First-principles data

Q: What does r2SCAN+rVV10 give for the reaction N-H* + SiH3(NiPr2) → N-SiH3* + HNiPr2 (first ligand exchange) on β-Si₃N₄(0001), surface coverage 6.0 NH₂ nm⁻² and 6.0 NH nm⁻² (1.50 nm² cell)?
A: The Bader charge on the reacting H atom in the transition state is 0.48 e and the Bader charge on the reacting Si atom in the transition state is 2.90 e.

Q: What does r2SCAN+rVV10 give for the reaction O-H* + RuCpEt(CO)2 → O-RuEt(CO)2* + CpH (RuCpEt(CO)2 = dicarbonyl(cyclopentadienyl)(ethyl)ruthenium) on amorphous Al₂O₃ surface with an OH density of 7.2 nm⁻² (1.11 nm² cell) (remark: one patch of a glass that a learned potential made; the slab has a lower form)?
A: The Bader charge on the reacting H atom in the transition state is 0.44 e and the Bader charge on the reacting Ru atom in the transition state is 0.99 e.